Computed values

We ran r2SCAN+rVV10 on Ti₅Se₄ (100) grown on magnesium silicon nitride (010) and found that its shortest distance across is 1.94 Å and its interface dipole is -0.14 eV.
We ran r2SCAN+rVV10 on cobalt monosilicide (111) grown on cuprous oxide (111) and found that its shortest distance across is 1.66 Å and its interface dipole is 0.51 eV.
We ran r2SCAN+rVV10 on Cmcm ScSi(001) on P41212 TeO2(100) and found that its shortest distance across is 1.95 Å and its interface dipole is 0.13 eV.
When Ta₂AlC (0001) grown on strontium hydride bromide (001) is calculated with r2SCAN+rVV10, the shortest distance across is 2.76 Å and the interface dipole is 1.63 eV.
We ran r2SCAN+rVV10 on hexagonal niobium nitride (101̄0) grown on zinc silicate (112̄0) and found that its shortest distance across is 2.02 Å and its interface dipole is -0.01 eV.
When zirconium silicon sulfide (001) grown on zinc gallium selenide (001) is calculated with r2SCAN+rVV10, the shortest distance across is 2.34 Å and the interface dipole is -1.25 eV.
We ran r2SCAN+rVV10 on YMg (110) grown on copper germanium selenide (010) and found that its shortest distance across is 2.70 Å and its interface dipole is -1.17 eV.
We ran r2SCAN+rVV10 on antimony (0001) grown on AuSn (0001) and found that its shortest distance across is 2.87 Å and its contact potential is -0.47 eV.